Simulation summary

Q: What does r²SCAN with HSE06 band edges give for N replacing Se ($\mathrm{N_{Se}}$) in stannite-type CZTSe (at the defect's most favorable μ limit)?
A: The formation energy in the 0 charge state with the Fermi level at the valence band maximum is 3.14 eV and the formation energy in the -1 charge state with the Fermi level at the valence band maximum is 3.19 eV.

Task: estimate the r²SCAN with HSE06 band edges result for a H interstitial defect ($\mathrm{H_{i}}$) in magnesite (magnesium carbonate) (space group R$\bar{3}$c) (at the defect's most favorable μ limit).
Answer: formation energy in the +1 charge state with the Fermi level at the valence band maximum -1.40 eV and formation energy in the -1 charge state with the Fermi level at the valence band maximum 6.41 eV

Q: What does HSE06 hybrid DFT give for the In–Te complex ($\mathrm{In_{Ga}}$–$\mathrm{Te_{As}}$) in gallium arsenide (remark: shallow levels aren't counted)?
A: The sole stable charge state q is 1 e.

Task: estimate the r²SCAN with HSE06 band edges result for a Sr monovacancy ($\mathrm{V_{Sr}}$) in Sr$_2$Zr$_3$O$_8$ (space group C2/m) (at the defect's most favorable μ limit).
Answer: formation energy with the Fermi level at midgap 2.03 eV

Task: estimate the r2SCAN meta-GGA result for Ag$_3$F$_8$ (space group P2$_1$/c).
Answer: energy above the convex hull 0.0 meV atom⁻¹, cohesive energy 2.65 eV per atom and theoretical density 5.28 g/cm^3

Q: What does HSE06 hybrid DFT give for Si on Al's site in GaAl3N4 (space group Pm) (site 1b at 1.0 0.5 0.5)?
A: The trap level E$_t$ − E$_v$ (+/0) is 4.88 eV and the trap depth E$_c$ − E$_t$ (+/0) is 0.05 eV.

Q: What does HSE06 hybrid DFT give for antisite Ge on the Ca sublattice ($\mathrm{Ge_{Ca}}$) in Ca$_5$Ge$_3$O$_{11}$ (space group P$\bar{1}$) (Wyckoff 2i, at 0.29 0.7 0.0 in direct coordinates) (remark: further charges may be stable)?
A: The trap level E$_t$ − E$_v$ (2+/0) is 2.98 eV and the trap depth E$_c$ − E$_t$ (2+/0) is 2.21 eV.

Task: estimate the r2SCAN meta-GGA result for a ThSiSe(103) slab (space group I4/mmm) (Se-terminated, with Th beneath).
Answer: work function Φ 3.87 eV

Task: estimate the r²SCAN+rVV10 with HSE06 band edges result for Mg replacing Al ($\mathrm{Mg_{Al}}$) in Ga$_7$AlSb$_8$ (space group F$\bar{4}$3m).
Answer: trap level E$_t$ − E$_v$ (0/-) 0.02 eV and trap depth E$_c$ − E$_t$ (0/-) 0.91 eV

Q: What does HSE06 hybrid DFT give for a disordered solid solution of Mn$_{0.75}$Zn$_{0.25}$V$_2$O$_4$ (space group I4$_1$/a)?
A: The calculated band gap is 2.52 eV.

Task: estimate the r²SCAN+rVV10 result for a random alloy of GeS0.625Se0.375 (space group Pnma).
Answer: ΔE$_{mix}$ 4.5 meV atom⁻¹, symmetric Margules parameter W 0.039 eV per shared site, theoretical density 4.59 g/cm^3 and volume in excess of the Vegard's law prediction 0.6 %

Q: What does HSE06 hybrid DFT give for Co hopping between interstitial positions in indium oxide (space group Ia$\bar{3}$) (bixbyite, +2 charge state, unpaired electrons: 3)?
A: The 3D migration barrier is 0.79 eV.